Simulation summary

Task: estimate the scalar-relativistic r2SCAN result for an isolated neutral Co–Ru atom pair (lowest electronic state found, the interaction energy over the bare nuclei's repulsion) (remark: not checked against measurements).
Answer: screening function at r = 0.3 Å 0.134, screening function at r = 0.35 Å 0.105, screening function at r = 0.4 Å 0.0835, screening function at r = 0.45 Å 0.0670, screening function at r = 0.5 Å 0.0545 and screening function at r = 0.6 Å 0.0353